First-principles data

Formula  Symmetry  System  Theory  Remark  Result
3C-carborundum  F$\bar{4}$3m, cubic  zinc substituting for carbon, charge +4, Zn relaxed off the site, like an interstitial beside a vacancy, no free-carrier scattering, 1e20 defects/cm³  r²SCAN + T-matrix and Boltzmann transport  this method missed its lab check on dopants that give free carriers; may not be converged in the phonon mesh  lattice thermal conductivity at 300 K (with only the defect's mass change) 252 W/(m K)
carbon  Fd$\bar{3}$m, cubic  interstitial magnesium, charge +2, no free-carrier scattering, 1e20 defects/cm³  r²SCAN + T-matrix and Boltzmann transport  this method missed its lab check on dopants that give free carriers  lattice thermal conductivity at 300 K (free paths limited by boundaries to 20 nm) 53.9 W/(m K); lattice thermal conductivity at 300 K (free paths limited by boundaries to 100 nm) 122 W/(m K); lattice thermal conductivity at 300 K (free paths limited by boundaries to 1000 nm) 229 W/(m K)
IGZO  R3m, rhombohedral  antimony substituting for gallium, ordered model, charge +2, no free-carrier scattering, 1e20 defects/cm³, averaged over directions  HSE06 (partly with r²SCAN force constants) + T-matrix and Boltzmann transport  the same calculation in r2SCAN missed its lab check on dopants that give free carriers; the real, disordered material conducts heat much less well  lattice thermal conductivity at 300 K (with only the defect's mass change) 24.4 W/(m K)
aluminium nitride  -  selenium substituting for nitrogen, charge +1, no free-carrier scattering, averaged over directions  HSE06 (partly with r²SCAN force constants) + T-matrix and Boltzmann transport  the same calculation in r2SCAN missed its lab check on dopants that give free carriers; the defect's scattering is probably a little low  lattice thermal conductivity at 300 K (1e17 defects/cm³) 338 W/(m K); lattice thermal conductivity at 300 K (1e18 defects/cm³) 326 W/(m K); lattice thermal conductivity at 300 K (1e19 defects/cm³) 262 W/(m K); lattice thermal conductivity at 300 K (1e20 defects/cm³) 131 W/(m K); lattice thermal conductivity at 300 K (1e21 defects/cm³) 42.9 W/(m K)